Simulation summary

Compound; Space group; System; Theory; Remark; Minimum principal component of the elastic dipole tensor, charge state -1, Fermi level at the valence band maximum (positive for expansion) [eV]; Elastic dipole tensor, middle principal component, q = -1, E_F at VBM, positive if the defect expands the lattice [eV]; P_1 in the -1 charge state for E_F = E_v (elastic dipole principal values ordered P_1 ≥ P_2 ≥ P_3, positive for dilatation of the crystal) [eV]
wurtzite aluminum nitride; #186; complex formed by Y replacing Al and Li replacing Al, ground-state configuration in each charge state; HSE06; not checked against measurements; 2.9; 27.9; 29.3